rev-vdW-DF2//r2SCAN+rVV10 run on initially bare Ge(100), with buckled dimers (p(2×2)), after adsorbing 4.7 F per nm², removal of one surface atom as GeF2(g), 1.28 nm² cell (remark: not checked against measurements; an upper bound) finished: E_rem, lowest value among the sites found, any ligands sourced from the surface = 2.03 eV
r²SCAN run on In-Ga-Zn oxide (amorphous, 3:2:1 metal atomic ratio), Zn atom (bonded to 5 O; 2.47 Å from the defect) at interstitial H (charge -1; as a hydroxyl; nearest metals Zn at 2.5 Å, Ga at 2.5 Å, In at 2.7 Å, In at 2.8 Å and Ga at 3.0 Å) (remark: such values missed their lab check; a learned potential made the glass; metals trap two of the electrons, and in HSE06 such forms are almost never as stable as charge +1) finished: ⁶⁷Zn quadrupolar coupling constant C_Q = -16.4 MHz, asymmetry parameter of the nuclear quadrupole interaction = 0.74
LDA run on antiparallel bilayer of HfS2 on H-MoTe2 sliding from AbA BaC to AbA CbA stacking, stacking written from the bottom layer up, anion sites capitalized, lattice mismatch fully accommodated by strain (remark: not checked against measurements; rough, as the gap is nearly or fully closed; the LDA lacks long-range dispersion) finished: interlayer binding energy (in AbA CbA stacking) = 14.72 meV/Å²
HSE06 on r2SCAN geometries run on Si (silicon) in Fd3̄m, cubic, Rh replacing Si at the 90° Lomer dislocation, Burgers vector 1/2⟨110⟩, line along ⟨110⟩, glide plane (001), core structure: 5/7 ring, one defect per 15.4 Å of line (remark: the same calculation in r2SCAN missed its lab check; the crystal between the cell's cores is strongly sheared) finished: Eb to the dislocation (Eb > 0 attractive), EF − E_VBM = 0.23 eV = 0.42 eV, Eb to the dislocation (Eb > 0 attractive), EF − E_VBM = 0.93 eV = 1.28 eV
scalar-relativistic r2SCAN run on free pair of neutral boron and thallium atoms, different orbitals for different spins, lowest state found finished: ⟨S²⟩ at 1.1 Å = 2.01, ⟨S²⟩ at 1.2 Å = 2.01, ⟨S²⟩ at 1.3 Å = 2.01, ⟨S²⟩ at 1.4 Å = 2.01, ⟨S²⟩ at 1.5 Å = 2.02, ⟨S²⟩ at 1.6 Å = 2.01
ωB97X-D3(BJ) run on gaseous SnMe(NH2)3⁺, doublet, cation of: triamido(methyl)tin finished: energy of zero-point vibrations = 3.037 eV
PBEsol run on 2-atom Ti cluster on bare distorted cubic TaN(100), lowest-energy 2D structure, lying flat (remark: a soft, vacancy-free slab, unlike the real crystal) finished: minimum Ti–Ti distance within the cluster = 2.51 Å, closest contact with a surface N atom = 1.91 Å, sum of the Bader charges of the cluster atoms = 1.14 e, net Hirshfeld spin moment of the cluster = 0.8 Bohr magnetons, E_adh (vs. isolated cluster at its as-adsorbed geometry, positive if bound) = 7.12 eV
transition-state theory on HSE06-D3(BJ)//r2SCAN+rVV10 run on H/4H-SiC(0001) (one H on every first-layer Si), reaction Si-H* + MoOCl4 → Si-MoOCl3* + HCl, 0.98 nm² supercell, gas pressure 10 Pa (remark: r2SCAN+rVV10 missed its lab check on sticking probabilities; a lower path may exist; a spin crossing wasn't calculated; an electron probably moves on adsorption; on the hexagonally stacked one of this polytype's two terraces; with estimated vibrations) finished: base-10 logarithm of the unimolecular rate constant from the adsorbed state in s⁻¹ at 250 °C = -13.1